Calculated properties

We ran LDA on Al2CuIr (No. 187) and found that its formation energy from the elements is -0.4 eV atom⁻¹.

When CuMgP (No. 189) is calculated with PBEsol, the formation energy from the elements is -0.5 eV atom⁻¹.